{"compound": "fluorinated anatase TiO2(101), with 10.3 F per nm²", "system": "reaction Ti* + F* + Ga(NMe2)3(g) → Ti(NMe2)* + GaF(NMe2)2(g) at a top Ti atom (originally bonded to 4 O and 2 F), 1.16 nm² cell", "method": "r2SCAN+rVV10", "remark": "not checked against measurements", "reaction energy of the ligand's uptake [eV]": -0.38}
{"compound": "Cu migration in bulk Ru", "method": "PBEsol", "remark": "the same calculation in r2SCAN missed its lab check", "energy of the substitutional Cu above the most stable state of Cu there [eV]": 0.00, "energy of the pair of substitutional Cu and a vacancy on Ru sites above the most stable state of Cu there [eV]": 2.84}
{"compound": "polar orthorhombic (Pca21) HfO2 with Sn on 6.25% of the cation sites", "system": "-2% biaxially strained (111) film, disorder represented by a single Hf30Sn2O64 SQS, concerted polarization flip via Pbcm as the oxygens pass between cations from one side of their plane to the other", "method": "r2SCAN", "remark": "the same calculation in r2SCAN+rVV10 missed its lab check; real films switch at far lower fields", "intrinsic coercive field from the path's steepest slope (forward) [MV/cm]": 19.2, "intrinsic coercive field from the path's steepest slope (backward) [MV/cm]": 18.3}
{"compound": "the reaction Al(EtCp)(CH3)2* → Al(EtCp)(CH3)* + CH3* on Al-terminated NiAl(100)", "method": "harmonic transition-state theory on RPBE//rev-vdW-DF2", "log10 of the reaction probability per collision from the gas (300 °C)": -2.5}
{"compound": "phosphorus-doped InAs (F-43m) with a dopant concentration of 5.6×10²⁰ atoms/cm³ (3.12% of the arsenic replaced)", "system": "neutral dopants in a periodic supercell, lattice constants fixed at the undoped r2SCAN+rVV10 values, without SOC", "method": "HSE06 on r2SCAN geometries", "remark": "not checked against measurements", "number of free carriers per dopant in the host's bands": 0.00, "computed band gap of the undoped host [eV]": 0.381, "computed gap between the doped cell's filled and empty bands (at the sampled k-points) [eV]": 0.390}
{"compound": "a shorted capacitor of wurtzite AlN (0001) between Ti-ended TiN(111) electrodes", "system": "8 cation planes thick, rock-salt TiN strained to fit the film, abrupt single-domain model, with 2/3 N added for each outermost cation at its top interface, polarized toward the top interface, planes counted from the interface that the polarization points away from", "method": "r2SCAN+rVV10", "remark": "not checked against measurements", "mean cation Bader charge in cation plane 7 [e]": 2.40, "mean cation Bader charge in cation plane 8 [e]": 2.14}
{"compound": "NH2NH adsorbed on CH2CHCHCH2-precovered Mo(110) with 1.8 CH2CHCHCH2 per nm²", "system": "slab area 1.12 × 10⁻¹⁴ cm² per cell", "method": "rev-vdW-DF2", "remark": "the layer has a lower arrangement that the search missed", "shortest bond from adsorbate N to surface Mo [Å]": 2.14, "N-H bond length within the adsorbate [Å]": 1.03, "N-N bond length within the adsorbate [Å]": 1.46}
{"compound": "w-aluminium nitride", "system": "yttrium–lithium defect pair (Y_Al–Li_Al), charge -1, spin 1/2, about Cs symmetry, nucleus: Li with 4 N at 1.95 to 2.18 Å, part of the defect, 2.18 Å from the atom with the most spin", "method": "DD-PBE0 on HSE06 geometries", "isotropic ⁷Li hyperfine coupling a [MHz]": -6.71, "axial ⁷Li hyperfine coupling b (A∥ = a + 2b) [MHz]": 2.53, "quadrupole coupling eQVzz/h of ⁷Li [MHz]": -0.33, "net spin on the atom (in its Voronoi cell) [electrons]": 0.012}
{"compound": "gaseous AlCp", "system": "name: (cyclopentadienyl)aluminium", "method": "binary-encounter-Bethe (BEB) theory on G0W0 levels//ωB97X-D3(BJ)", "remark": "not checked against measurements", "electron energy at the peak of the ionization cross section [eV]": 64}
{"compound": "B4 zinc monoxide", "system": "ruthenium-on-zinc substitution, spin-polarized, total moment 5 μB at charge state +1 and 4 μB at charge state 0", "method": "DD-r2SCAN", "remark": "such values missed their lab check", "vertical photoionization energy (electron release from charge 0) [eV]": 1.53, "vertical emission energy if radiative (hole capture at charge 0) [eV]": 1.82}
{"compound": "trigonal tellurium", "space_group": "P3121, no. 152", "system": "tin at a substitutional site, chemical potentials referenced to the elemental phases", "method": "HSE06", "remark": "an unsure finite-size correction; not checked against measurements", "formation energy with Fermi level in mid gap [eV]": 0.31}
{"compound": "zb-GaN:Be,Sn with Be on 25% and Sn on 25% of cation sites", "system": "0 GPa, Ga24Be12Sn12N48 quasirandom supercell, single configuration", "method": "r2SCAN", "remark": "not checked against measurements", "energy relative to the wurtzite phase [meV per formula unit]": 15.1}
{"compound": "the aqueous cleavage of the Ge-O bond of Ge(OH)3-OGe(OH)3 (a cluster model of GeO2) by HF", "system": "1 further explicit water, etchant at 1 mol/L, associative path", "method": "r2SCAN-D4/SMD//B3LYP-D4", "remark": "this method missed its lab check", "Gibbs energy of the fourth transition state relative to the separated reactants (Ge-O breaks, 25 °C) [kJ/mol]": 13.6, "Gibbs energy of the product complex relative to the separated reactants (25 °C) [kJ/mol]": -0.1}
{"compound": "OH-terminated m-HfO2(001) (7.6 bridging OH nm⁻²)", "system": "C atom (bonded to 3 H and C) of intact adsorbed EtOH, surface concentration Γ = 0.95 nm⁻²", "method": "PBEsol ΔSCF on r2SCAN+rVV10 geometries", "remark": "its lab check passed, but had no case like this", "core-level C 1s binding energy (from the vacuum level of the adsorbate-free surface, calibrated to one measured line) [eV]": 290.53}
{"compound": "cubic nickel disilicide", "space_group": "Fm-3m, no. 225", "system": "interstitial iron atom", "method": "PBEsol on r2SCAN geometries", "remark": "not checked against measurements; it pushes an atom of Ni off its site", "solution energy (against bulk Fe) [eV]": -0.20}
{"compound": "reaction Al(CH3CH(CH2)CH3)Cl* → AlCl* + CH3CH(CH2)CH3* on Al/Cu-terminated θ-CuAl2(101)", "method": "harmonic transition-state theory on rev-vdW-DF2", "remark": "this method missed its lab check on barriers", "log10 of the forward rate constant in s⁻¹ (200 °C)": 5.3, "log10 of the forward rate constant in s⁻¹ (300 °C)": 6.5, "log10 of the forward rate constant in s⁻¹ (400 °C)": 7.4, "log10 of the backward rate constant in s⁻¹ (300 °C, per site at unit coverages)": 7.1}
{"compound": "sinoite (disilicon dinitride oxide)", "system": "cobalt diffusing interstitially, path: the lowest for long-range travel along one line, charge 0", "method": "PBEsol", "remark": "not checked against measurements", "migration barrier [eV]": 0.90}
{"compound": "clean C54-TiSi2(001)", "system": "surface Si atom (bonded to 4 Ti and Si, and to C of the adsorbate; level with the adsorbate-free surface's top heavy atom) beside intact adsorbed CF, surface concentration Γ = 0.64 nm⁻²", "method": "PBEsol ΔSCF on r2SCAN+rVV10 geometries", "remark": "its lab check passed, but had no case like this; the thin slab distorts; the surface is metastable, as it has a lower form; at best metastable, as a reacted form is lower", "core-level Si 2p3/2 binding energy (from the Fermi level, calibrated to one measured line) [eV]": 99.47, "core-level Si 2p3/2 binding-energy shift (relative to the substrate's own line) [eV]": 0.32}
{"compound": "Si0.5Ge0.5(100), with OH on each dimer's Si and H on its Ge, on alternate sides of the row", "system": "Cl atom (bonded to Si of the surface) of reacted Cl2 (split into Cl (on Ge) and Cl (on Si)), coverage 0.82 per nm²", "method": "r2SCAN on r2SCAN+rVV10 geometries", "remark": "one random arrangement of the alloy; other products may be lower", "Bader charge of Cl (ground state) [e]": -0.77, "Bader charge of Cl (with the core hole, counting its charge) [e]": -0.03, "adsorbate's gain of Bader electrons with the core hole (which overstates the charge transfer)": 0.23}
{"compound": "amorphous Ga-Zn oxide (Ga:Zn = 1:2)", "system": "O atom (bonded to 2 Ga and 1 Zn; 3.29 Å from the defect) at an O vacancy (charge +2; the missing O was bonded to 1 Ga and 3 Zn; nearest metals Zn at 2.3 Å, Zn at 2.8 Å, Zn at 3.3 Å, Zn at 3.3 Å and Zn at 3.6 Å)", "method": "HSE06 on r2SCAN geometries", "remark": "such values missed their lab check; a learned potential made the glass; includes a lasting rearrangement of the glass", "quadrupole coupling C_Q of ¹⁷O [MHz]": 4.39}
{"compound": "nitrogen vacancy with an added hydrogen atom near the interface of SiO2 deposited on the polar faces of GaN", "system": "5.9 Å inside GaN from interface 2, SiO2/GaN on the (000-1) N face", "method": "HISS", "remark": "one site in one model; the passivant doesn't stay bonded at the defect; an unsure charge correction; its depth differs with its charge; the same calculation in HSE06 missed its lab check", "transition level above valence band of GaN (+4/+2) [eV]": 0.67}
{"compound": "bare GaN(10-10)", "system": "surface Ga atom (bonded to 3 N, and to Cl of the adsorbate; 0.1 Å below the adsorbate-free surface's top heavy atom; Ga-N 1.82 to 1.94 Å, Ga-adsorbate Cl 2.31 Å; one of 2 alike) beside intact adsorbed Si2Cl6, coverage 1.01 per nm²", "method": "PBEsol ΔSCF on r2SCAN+rVV10 geometries", "remark": "its lab check passed, but had no case like this; partly dissociated, with a bond stretched by over 18%; at best metastable, as a reacted form is lower", "core-level Ga 2p3/2 binding-energy shift (relative to the substrate's own line) [eV]": 0.23}
{"compound": "a shorted capacitor of tetragonal (P4mm) PbZr0.5Ti0.5O3 (001) between Co-ended CoAl(001) electrodes", "system": "16 cation planes thick, ending in (Zr,Ti)O2 below and PbO above, ordered alloy, CsCl-type CoAl strained to fit the film, abrupt single-domain model, polarized toward the top interface, planes counted from the interface that the polarization points away from", "method": "r2SCAN+rVV10", "remark": "not checked against measurements", "mean cation Bader charge in cation plane 1 [e]": 2.37, "mean cation Bader charge in cation plane 2 [e]": 1.41, "mean cation Bader charge in cation plane 3 [e]": 2.46, "mean cation Bader charge in cation plane 4 [e]": 1.40, "mean cation Bader charge in cation plane 5 [e]": 2.46, "mean cation Bader charge in cation plane 6 [e]": 1.40}
{"compound": "Ge(111) terminated with one H per outermost Ge atom", "system": "etch step (*Ge)2GeBr2 + Br2(g) → (*Ge)GeBr3 + *GeBr (Br2 breaking the Ge-Ge back bond; once the site has reacted with 1 HBr), periodic surface cell, 1.25 nm² in area", "method": "RPBE//r2SCAN+rVV10", "remark": "not checked against measurements", "reaction energy (from the separated reactants to the product, at the best site found) [eV]": -0.31}
{"compound": "reconstructed OH-terminated a-InGaZnO4 surface", "system": "recoil ejection of Zn from the surface, 14.99 eV Zn recoil perpendicular to and away from the surface, site 1.66 Å below the outermost atom, 4 Zn–O surface bonds, cell area 1.16 nm², 0 K, one run", "method": "r2SCAN molecular dynamics", "remark": "a learned potential made the glass", "gain in potential energy (at 70.69 fs) [eV]": 8.06, "gain in potential energy (at 90.19 fs) [eV]": 9.31, "gain in potential energy (at 111.19 fs) [eV]": 9.25, "gain in potential energy (at 154.89 fs) [eV]": 8.59}
{"compound": "copper substituted on an Mo site at the coincidence interface of tetragonal MoSi2(110) with N-terminated wurtzite-structure AlN(000-1)", "system": "lowest-energy site, one solute atom per 0.71 nm², 4:9 surface unit cell match, twist angle 0.1°, AlN strain -2.8% and -3.1%", "method": "r2SCAN", "remark": "an idealized interface, with no sites tried inside the AlN", "shortest Cu-N distance from the solute [Å]": 1.99, "shortest Cu-Si distance from the solute [Å]": 2.50, "Bader charge of the Cu solute [e]": 0.14, "Hirshfeld magnetic moment of the Cu solute [μB]": 0.00, "Voronoi volume of the Cu solute [Å³]": 14.0}
{"compound": "zinc-blende gallium monophosphide", "system": "vacancy–oxygen defect pair (V_Ga–O_P), charge 0, spin 1, about C3v symmetry, nucleus: Ga with 4 P at 2.36 to 2.37 Å, 4.65 Å from the atom with the most spin, mean of 3 alike", "method": "HSE06", "remark": "the isotropic part lacks core polarization", "principal ⁶⁹Ga hyperfine value (smallest in size) [MHz]": -4.68, "principal ⁶⁹Ga hyperfine value (middle in size) [MHz]": -4.85, "principal ⁶⁹Ga hyperfine value (largest in size) [MHz]": -5.15}
{"compound": "OH-terminated α-Al2O3(0001) with a bridging-OH coverage of 15.3 per nm²", "system": "reaction O-Co(C5H5)* + H2O → O-Co(OH)* + CpH (co-reactant's ligand exchange; following O-H* + CoCp2 → O-Co(C5H5)* + CpH; the grafted Co is bonded to one O and two OH of the surface), slab model with a 1.37 nm² lateral cell", "method": "RPBE//r2SCAN+rVV10", "remark": "r2SCAN+rVV10 missed its lab check on barriers; a higher saddle may lie on the way; the reference surface isn't in its lowest form; the reference surface relaxed to a lower form; the surface rearranged as it relaxed", "activation barrier (from the adsorbed state) [eV]": 1.21, "transition-state energy (relative to the separated reactants) [eV]": 0.97, "reverse barrier (from the adsorbed products) [eV]": 0.36, "overall barrier (largest rise from any state to a later one, desorption included) [eV]": 1.21}
{"compound": "non-crystalline La2O3", "system": "reaction La-O + NH3 → La-NH2 + H-O of one molecule with one La-O bond, attack at the La of one LaO7 unit, on a typical 2.46 Å bond whose leaving O is shared by 4 La at 104°, 106° and 135° to it", "method": "r2SCAN on r2SCAN+rVV10 geometries", "remark": "barely checked against measurements; a learned potential made the glass; other bonds change too; probably about 0.2 eV too low, to judge by coupled cluster on molecules; the search is unsure in glasses with a metal; includes the molecule's move from another atom, where it may react more easily; the attacked bond doesn't fully break", "activation barrier (from the molecule's lowest state beside the bond) [eV]": 1.15}
{"compound": "α-quartz germanium(IV) oxide", "space_group": "P3121, no. 152", "system": "interstitial arsenic atom", "method": "HSE06", "remark": "a lower state may be missing; a charge may not be stable; an unsure finite-size correction; the carriers may be the host's own; the host's gap may be too narrow; this method missed its lab check", "transition level above valence band (+5/+3) [eV]": 0.22}
{"compound": "monoclinic gallium sesquioxide", "system": "magnesium–germanium defect pair (Mg_Ga–Ge_Ga), minimum-energy configuration at every charge state", "method": "DD-r2SCAN", "remark": "not checked against measurements", "lowest principal value of the elastic dipole (positive if it expands the crystal) (charge 0) [eV]": 0.9, "middle principal value of the elastic dipole (positive if it expands the crystal) (charge 0) [eV]": 1.9, "highest principal value of the elastic dipole (positive if it expands the crystal) (charge 0) [eV]": 3.1}
{"compound": "protolytic elimination of CH4 from Ga(CH3)(NH2)2 + NH3 to form Ga(NH2)3 in the gas phase", "method": "transition-state theory with Eckart tunneling on CCSD(T)//ωB97X-D3(BJ)", "remark": "the same calculation in ωB97M-V missed its lab check on rates; its basis overbinds saddles with such heavy atoms, so the barrier is probably too low", "log10 of the rate constant in cm³ molecule⁻¹ s⁻¹ (100 °C, high-pressure limit)": -28.7, "log10 of the rate constant in cm³ molecule⁻¹ s⁻¹ (200 °C, high-pressure limit)": -25.7, "log10 of the rate constant in cm³ molecule⁻¹ s⁻¹ (300 °C, high-pressure limit)": -23.5, "log10 of the rate constant in cm³ molecule⁻¹ s⁻¹ (400 °C, high-pressure limit)": -22.0}